Calculated properties

[hybrid DFT (HSE06)] honeycomb layered Na3SbCo2O6 (remark: doubtful: the result may owe much to the strain of another method's geometry): theoretical band gap = 3.20 eV
[vdW-DF3-opt2] C14N2H6SeS (space group P1): theoretical band gap = 1.37 eV
[r²SCAN+rVV10] natrochalcite-type NaH3Co2Mo2O10, Cu dopant on a Co site, 1 in 4: substitution energy = 0.99 eV
[DFT (r2SCAN)] InPd7Sb2As2 (space group C2/m), (001) surface plane, 15.1 Å film (remark: doubtful): density of states within about 0.2 eV of the Fermi level = 0.418 states/eV per atom
[DFT (PBEsol)] Sc2Au3Ag, (110) film, about 12 Å thick, with Zn for the outermost Ag: mean distance to the nearest neighbour = 2.796 Å, height between the outermost atoms = 9.958 Å, distance from a replaced site to the nearest atom of the rest of the film = 2.749 Å
[DFT-LDA] Sc2Co3Si (space group P63/mmc), Ge substituting for Si, 1 in 6 (remark: doubtful: it includes the strain energy of another functional's geometry): substitution energy = 0.57 eV
[DFT (PBEsol)] BiBa4Li4Sb3 (space group I4mm) (remark: doubtful: the gap is so narrow that the bands may be crossed or inverted): theoretical band gap = 0.12 eV
[HSEsol] InHg2AgS4 (space group Cm), (010) surface plane, 10.3 Å film: ionization energy = 6.28 eV
[DFT (PBEsol)] SnV3 (space group P4/mmm), neutral vanadium vacancy defect (site 1 of 2), 32-atom cell, V-rich: formation energy = 2.29 eV
[DFT (PBEsol)] In3BNP3 (space group Cm): volume = 18.5 Å³ per atom
[r²SCAN+rVV10] ordered W0.25Mo0.75STe (space group P-6m2), neutral Mo vacancy defect (next to 6 Te), 48-atom cell, from the pure elements (remark: doubtful): formation energy = 2.84 eV
[DFT (PBEsol)] manganese (space group Pm-3n), (001) surface plane, 11.5 Å film (remark: doubtful): mean distance to the nearest neighbour = 2.227 Å, distance between the film's outermost nuclei = 11.21 Å, shortest distance between two atoms = 2.134 Å
[BLYP] Sc6PTe3Se2 (space group C2/m), neutral Te-on-Se antisite, 36-atom cell, from the pure elements (remark: doubtful: it includes the strain energy of another functional's geometry): formation energy = 1.52 eV
[hybrid DFT (HSE06)] BiCu2KCl6 (space group P-1), neutral interstitial Ar atom, 30-atom cell, from the pure elements (remark: doubtful: it includes the strain energy of another functional's geometry): formation energy = 0.77 eV
[HSE03] C14 Laves phase Tc2Sc (space group P63/mmc), Mg dopant on a Sc site, 1 in 12: density of states within about 0.4 eV of the Fermi level = 0.655 states/eV per atom
[hybrid DFT (HSE06)] ordered Mg0.5Hg0.5Se (space group I-42d): theoretical band gap = 1.64 eV